First-principles data

With HSE06, we obtain for Zn₃Zr₂Ge (space group #25) a computed electronic band gap of 0.00 eV.